DFT results

| formula | space group | case | theory | remark | result | lab value |
|---|---|---|---|---|---|---|
| TiMoS3Se | P3m1 | - | r2SCAN | doubtful | density of states N(E) averaged over approximately EF ± 0.4 eV 0.239 states/eV per atom | - |
| HfN | P6_3/mmc, No. 194 | (10-10)-oriented surface, 10.8 Å film | LDA | - | E_vac − EF 3.31 eV | HfN (Fm-3m): work function 3.7 eV |